compound; space group; case; method; result
Al5PAs4; I-4m2; -; GGA-PBEsol; "wavenumber of the lowest-lying optical phonon at the Brillouin zone centre (negative if imaginary) 72.08 cm⁻¹; mean electronic dielectric constant ε∞ 9.255; n_avg (long-wavelength limit, mean over directions) 3.042"
LiLuTe2; R-3m; -; PET-MAD-S 1.6 (machine-learned potential); wavenumber of the lowest-lying optical phonon at the Brillouin zone centre (negative if imaginary) 94.53 cm⁻¹
MgZrPtAg; F-43m; -; SevenNet-0 (machine-learned potential); wavenumber of the lowest-lying optical phonon at the Brillouin zone centre (negative if imaginary) 56.88 cm⁻¹
Al3PAsSb; Cm; under +6.75% shear between [010] and [001]; PET-OMat-S+D3(BJ) (machine-learned potential); wavenumber of the lowest-lying optical phonon at the Brillouin zone centre (negative if imaginary) 43.24 cm⁻¹